First-principles data

- cubic Ga3AlP4 (P-43m), Ba at the Al position, atomically ordered alloy: r2SCAN (remark: this charge state isn't settled) distance from the Ba atom to its nearest neighbour, P (charge +2) 2.93 Å, displacement of the Ba atom from the lattice site (charge +2) 1.00 Å, distance from the Ba atom to its nearest neighbour, P (charge +1) 2.76 Å, displacement of the Ba atom from the lattice site (charge +1) 0.91 Å